Crystal  Case  Theory  Remark  Intrinsic activation energy (adsorbed state to transition state) [eV]
α-cristobalite SiO2(101) with 4.9 single silanols per nm²  reaction O-Si(SiCl3)Cl2* + Me2NNH2 → O-Si(SiCl3)Cl(NHNMe2)* + HCl (co-reactant's ligand exchange; following O-H* + Si2Cl6 → O-Si(SiCl3)Cl2* + HCl; the grafted Si is bonded to one O of the surface; SiCl3 = trichlorosilyl), 1.63 nm² cell  r2SCAN+rVV10  this method missed its lab check on barriers; a higher saddle may lie on the way; no saddle was found  0.95